revPBE run on CrNbS4 (Cmmm), AFM, alternating (010) planes finished: volume = 19.6 Å³/atom
DFT-PBE run on FeSbAs (Pmn21), (001) plane strained biaxially by +1%, remaining dimensions unchanged finished: mean distance to the nearest neighbour = 2.446 Å, shortest distance from Fe to its first shell of neighbours = 2.389 Å, longest distance from Fe to its first shell of neighbours = 2.607 Å
DFT-PBE run on PbCd2ZnSe4 (P3m1) finished: lattice constant a = 4.305 Å, lattice constant c = 15.15 Å, density = 5.553 g/cm³, mean distance to the nearest neighbour = 2.644 Å, shortest distance from Zn to its first shell of neighbours = 2.530 Å, longest distance from Zn to its first shell of neighbours = 2.569 Å
DFT-PBEsol run on TaSiC2 (Pm) finished: density of states within about 0.4 eV of the Fermi level = 0.353 states/eV per atom
DFT-PBE run on CdZn2Se3 (Cm), Cm order finished: calculated band gap = 0.79 eV
PET-OMat-S (machine-learned potential) run on TiWIr3Ni3 (Pmm2) finished: formation energy = -0.39 eV/atom
DFT-PBE run on NaLuO2 (I41/amd), +1.5% biaxial strain in the (001) plane finished: energy relative to the unstrained cell = 4.387 meV/atom, mean in-plane stress, positive in tension = 3.692 GPa
BLYP run on Fe3Co3Si2 (R3m), +1% biaxial strain in the (0001) plane, other dimensions held finished: density of states within about 0.2 eV of the Fermi level = 0.473 states/eV per atom, spin polarisation near the Fermi level = -10.82 %, largest spin moment on one atom = 2.748 μB
DFT-PBE run on TaNbO5 (Pmm2), -1% biaxial strain in the (001) plane finished: longest distance from O to its first shell of neighbours = 2.148 Å, strain normal to the (001) plane = 0.726 %
PET-OMAD-S (machine-learned potential) run on Mg4SnGeSi2N8 (P1) finished: volume = 11.7 Å³/atom
DFT-r2SCAN run on tellurium (Pm-3m), applied [100]–[001] shear of +2.25% finished: density of states within about 0.2 eV of the Fermi level = 0.545 states/eV per atom, mean Fermi velocity = 16.11 10⁵ m/s, energy relative to the unstrained cell = 0.117 meV/atom, shear stress = 0.078 GPa
DFT-PBE run on Ga2AsBi (P-4m2), biaxially strained by -2.25% in the (110) plane finished: volume = 27.7 Å³/atom